Computed values

MACE-MPA-0 (machine-learned potential) predicts that a Ca dopant on a Cr site in C40 chromium disilicide (1 of 9 replaced) has a substitution energy of 3.77 eV. PET-MAD-S 1.6 (machine-learned potential) gives a Bi dopant on a Sb site (site 1 of 4) in monoclinic Al6NAsSb4 [C2] (1 of 16 replaced) a substitution energy of 0.66 eV. PBEsol predicts that Si substituting for As in Sc4AsTe3 [Cmmm] (1 in 4) has a substitution energy of 1.13 eV. r2SCAN+SOC predicts that Sb substituting for Si in Ir2Si [Pnma] (1 in 8) (remark: doubtful: it includes the strain energy of another functional's geometry) has a substitution energy of 2.70 eV. PBEsol gives a Ba dopant on a Ca site in tetragonal CaHfPd6 [P4/mmm] (1 of 4 replaced) a substitution energy of 0.99 eV. r²SCAN predicts that a P dopant on an O site (site 3 of 4) in dolerophanite (Cu2SO5) (1 of 20 replaced) has a substitution energy of 3.08 eV. HSE06 gives a S dopant on an O site in cubic Ba2ScAsO6 [Fm-3m] (1 of 24 replaced) a substitution energy of 4.35 eV. r²SCAN gives a Hf dopant on a Ti site (next to 4 Co, 4 Mo and 6 Ti) in tetragonal Ti4MoCo3 [P4/mmm] (1 of 16 replaced) a substitution energy of 0.40 eV. PBEsol gives a Ru dopant on a Rh site (site 1 of 2) in monoclinic Rh3Ni2CuAl6 [C2/m] (1 of 9 replaced) a substitution energy of 0.54 eV. PBEsol predicts that a Ga dopant on a Sn site in trigonal SrSn2 [P-3m1] (1 of 18 replaced) has a substitution energy of -0.05 eV. PBEsol predicts that a Pt dopant on a Sn site in rock-salt stannous telluride (1 of 16 replaced) (remark: doubtful) has a substitution energy of 1.28 eV. r²SCAN predicts that a S dopant on a Cl site in a sheet of RuTlOCl4 (1 of 16 replaced) has a substitution energy of 1.36 eV. r²SCAN gives a substitutional P atom in cubic Se (elemental selenium) [Pm-3m] (1 of 32 replaced) (remark: doubtful) a substitution energy of 0.47 eV. MACE-MPA-0 (machine-learned potential) gives a Pb dopant on a Li site in B3 lithium chloride (1 of 27 replaced) a substitution energy of 2.89 eV. PET-OMat-S (machine-learned potential) predicts that an Er dopant on a Sn site in 4H-stannic sulfide (1 of 8 replaced) (remark: doubtful: it includes the strain energy of another functional's geometry) has a substitution energy of -2.49 eV. HSE06 predicts that a Sc dopant on a Ta site in tetragonal TiTaV2Ge2 [P4mm] (1 of 4 replaced) has a substitution energy of -0.46 eV. PBEsol+D3(BJ) gives a Si dopant on a Ga site in tetragonal LiCuGa2Se4 [I-42m] (1 of 10 replaced) (remark: doubtful: it includes the strain energy of another functional's geometry) a substitution energy of 1.56 eV. HSE06 predicts that a Zr dopant on a Sr site (next to 7 Zn) in orthorhombic Sr4MgZn3 [Pmm2] (1 of 16 replaced) has a substitution energy of 1.40 eV. vdW-DF3-opt2 gives a Ga dopant on a Si site (site 1 of 2) in trigonal Ge3Si2C [P3m1] (1 of 18 replaced) (remark: doubtful: it includes the strain energy of another functional's geometry) a substitution energy of 0.14 eV. PET-OMat-S+D3(BJ) (machine-learned potential) predicts that a Pb dopant on a Bi site in rhombohedral BiTlF6 [R-3] (1 of 4 replaced) has a substitution energy of 1.61 eV. r²SCAN predicts that a Fe dopant on a Ni site in monoclinic NiAg2CuO4 [P2/m] (1 of 4 replaced) (remark: doubtful: the cell isn't fully relaxed) has a substitution energy of -1.22 eV. optPBE-vdW predicts that a Cl dopant on a Ge site in cubic inverse perovskite Ca3GeO (1 of 8 replaced) (remark: doubtful: the k-mesh, or the interpolation on it, may be too coarse) has a substitution energy of 0.54 eV. r2SCAN+D3(BJ)-ATM gives a Se dopant on a S site (site 2 of 3) in monoclinic As2S5 (diarsenic pentasulfide) [C2/c] (1 of 20 replaced) (remark: doubtful: it includes the strain energy of another functional's geometry) a substitution energy of 0.11 eV. HSE06 predicts that As substituting for N (site 1 of 3) in Ga3AlN3P [Pm] (1 in 12) (remark: doubtful: it includes the strain energy of another functional's geometry) has a substitution energy of 2.02 eV. r2SCAN+D3(BJ)-ATM predicts that a F dopant on an O site (site 2 of 4) in monoclinic Ti3SnO8 [P2] (1 of 32 replaced) (remark: doubtful: it includes the strain energy of another functional's geometry) has a substitution energy of -0.19 eV. r²SCAN predicts that a Co dopant on a B site in tetragonal Mg3BN3 (magnesium boronitride) [P4/mmm] (1 of 8 replaced) has a substitution energy of 3.31 eV. HSE06 gives Ga substituting for Si in La4Si2Sb [I-42d] (1 in 8) a substitution energy of 0.45 eV. HSE06 gives a Te dopant on a S site in tetragonal BiGaO2S [P4mm] (1 of 6 replaced) (remark: doubtful: it includes the strain energy of another functional's geometry) a substitution energy of 1.57 eV. PBEsol predicts that a Si dopant on an Al site (next to 5 Al) in tetragonal BaRhAl6 [P4/mmm] (1 of 24 replaced) has a substitution energy of -0.65 eV. vdW-DF-C09 predicts that a Ga dopant on an Al site in monoclinic LaNiAl [P21/c] (1 of 8 replaced) (remark: doubtful: it includes the strain energy of another functional's geometry) has a substitution energy of -0.24 eV. r2SCAN+SOC predicts that a Ta dopant on a La site in hexagonal LaAu5 [P6/mmm] (1 of 6 replaced) (remark: doubtful: it includes the strain energy of another functional's geometry) has a substitution energy of 4.77 eV. r2SCAN+SOC gives a Li dopant on an As site in cubic Cu3AsS4 [P-43m] (1 of 8 replaced) a substitution energy of -1.08 eV.